Computed values

Q: What does r2SCAN (VASP, relaxed, arrangements: 3, test path: True) give for an atom of carbon moving along the Si(III)-O-Si(IV) bridge (no. 1, bridging angle 125°) at the model A interface of silicon (110) and SiO2 under an applied strain of -0.1%?
A: The migration barrier is 1.80 eV.

Task: estimate the HSE06+SOC result for the phosphorus dopant replacing silicon at site 1 of atomic plane 2 (coordinated by 4 Si) at the interface between silicon and amorphous Hf0.50Si0.50, sample 4.
Answer: segregation energy from the bulk -0.85 eV and shift of the electron barrier -0.285 eV

Q: What does HSE06 give for the Si⁴⁺–O–Si⁴⁺ diffusion path of arsenic across site 28 (Si–O–Si = 140°) in a-SiO2 structure A?
A: The energy change in the hop is 0.220 eV.

Q: What does r2SCAN give for a Σ3(111) grain boundary in Ir with Si for its roomy atom, in a 2-fold cell?
A: The segregation energy per defect is -0.31 eV, the excess volume is 0.994 Å and the specific resistance is 0.792 fΩ m².

Q: What does a tunnelling model on HSE06+SOC give for Si-site Sb at the junction of amorphous Ni0.50(Si,Ge)0.50 with Si0.5Ge0.5 (sample no. 4, layer 5, site no. 2, local environment: 3 Ge, 1 Si)?
A: The log10 of the contact resistivity in Ω cm² is -9.39.

Q: What does kinetic Monte Carlo on the mean of r2SCAN and BEEF-vdW give for O* on Ru_ML/Pt(111) after O2 exposure (3 L, T = 600 K)?
A: The oxygen coverage is 0.20 ML.

Q: What does HSE06 (VASP, free layers: 2, k points: 12, layers: 4) give for O* on the Ru(0001)-supported Pd monolayer with +0.8% applied strain?
A: The O adsorption energy from 1/2 to 1 ML is 1.60 eV.

Q: What does HSE06+SOC give for the boron dopant replacing silicon at site 2 of atomic plane 3 (coordinated by 4 Si) at the interface between silicon and amorphous Ti0.50Si0.50, sample 22?
A: The segregation energy from the bulk is -0.63 eV and the shift of the electron barrier is 0.646 eV.

Task: estimate the CCSD(T) at the basis limit result for the insertion channel of the SiCl2 + H3Si-Cl reaction.
Answer: insertion barrier 49.36 kJ/mol and reaction energy -146.61 kJ/mol

Task: estimate the r2SCAN (our DFT code, on a learned potential's structure, grain ang: 15, mesh ang: 32, relaxed ang: 10) result for the Mo Σ5(310) GB with two S interstitials (sites 1 and 3).
Answer: segregation energy per defect -2.42 eV

Task: estimate the HSE06+SOC result for Sb for Si in plane 5 (site 4, with 4 Si as neighbours) at a contact of amorphous Ti0.50Si0.50 on Si, sample 14.
Answer: segregation energy from the bulk -0.49 eV and shift of the electron barrier -0.790 eV

Task: estimate the HSE06+SOC result for the antimony dopant replacing silicon at site 1 of atomic plane 4 (coordinated by 4 Si) at the interface between silicon and amorphous Ni0.50Si0.50, sample 1.
Answer: segregation energy from the bulk -0.43 eV and shift of the electron barrier -0.861 eV

Task: estimate the r2SCAN (VASP, on a learned potential's structure, mesh ang: 32) result for the Σ11(113) boundary of copper with S solute in interstice 1.
Answer: segregation energy per defect -0.23 eV

Task: estimate the HSE06 result for B hopping along Si⁰-Si²⁺-O at a Si(001)/SiO2 interface, model A (entry 12: Si-Si 2.33 Å, Si-O-Si 138°) with charge +1.
Answer: energy change in the hop -0.500 eV

Q: What does r2SCAN give for B for Si in plane 1 (site 2, with 3 Hf and 3 Si as neighbours) at a contact of amorphous Hf0.50Si0.50 on Si, sample 3?
A: The volume added by the dopant is -12.0 Å³, the energy left once the dopant is taken out is 0.00061 eV and the volume change left once the dopant is taken out, in size is 0.12 Å³.

Task: estimate the HSE06+SOC result for P-doped a-Ni0.50(Si,Ge)0.50/Si0.5Ge0.5 contact sample 3 (dopant on Si site 1, layer 4, neighbors: 4 Si).
Answer: segregation energy from the bulk -0.68 eV and shift of the electron barrier -0.612 eV